Simulation summary

Q: What does r2SCAN ΔSCF on r2SCAN+rVV10 geometries give for a C atom (bonded to H, 2 C and Pt; one of 3 alike) of intact adsorbed Pt(MeCp)Me3 on bare alpha-Al2O3 (0001) (coverage 0.73 per nm²) (remark: its lab check passed, but had no case like this)?
A: The core-level C 1s binding energy (from the vacuum level of the adsorbate-free surface, calibrated to one measured line) is 290.15 eV.

Q: What does harmonic transition-state theory on r2SCAN+rVV10//rev-vdW-DF2 give for RhO(CH2CHCHCH2)* → Rh(CH2CHCHCH2)* + O* on Rh(211) (remark: the same calculation in rev-vdW-DF2 missed its lab check on barriers; the slab's lower magnetic state isn't used)?
A: The log10 of the forward rate constant in s⁻¹ (200 °C) is 9.4, the log10 of the forward rate constant in s⁻¹ (300 °C) is 10.1, the log10 of the forward rate constant in s⁻¹ (400 °C) is 10.6 and the log10 of the backward rate constant in s⁻¹ (300 °C, per site at unit coverages) is 8.5.

Q: What does RPBE//r2SCAN+rVV10 give for the reaction Hf(OCH3)2* + F* + Si(CH3)3(OCH3)(g) → Hf(OCH3)3* + SiF(CH3)3(g) at a top Hf atom (originally bonded to 6 F) on HfF4(100) facet (1.52 nm² cell) (remark: not checked against measurements; a state may be metastable)?
A: The reaction energy of the ligand's uptake is 0.32 eV.

Q: What does RPBE on r2SCAN+rVV10 geometries give for one W atom on free-standing pristine monolayer h-BN, at 2% biaxial tension (remark: the same calculation in r2SCAN+rVV10 missed its lab check; the top is a crossing of two electronic states)?
A: The energy relative to the free atom (at the transition state for passing through) is 4.07 eV.